Simulation summary

amorphous Al2O3 with 7.2×10¹⁴ OH/cm², 2,2,6,6-tetramethyl-3,5-heptanedione (enol) adsorbed, slab cell with a surface area of 2.22 nm² by r²SCAN+rVV10 (remark: one patch of a glass that a learned potential made; the slab has a lower form) => shortest distance from the molecule's O to the surface's Al 1.89 Å, shortest distance from the molecule's H to the surface's O 1.75 Å, shortest distance from the molecule's O to the surface's H 1.95 Å, q_Bader of the adsorbed molecule -0.02 e